First-principles data

Calculations on BaAg2In [P63/mmc] with r2SCAN meta-GGA yield a reflectivity at 450 nm of 42 %, a reflectivity at 550 nm of 64 %, a reflectivity at 633 nm of 59 % and a reflectivity at 650 nm of 57 %.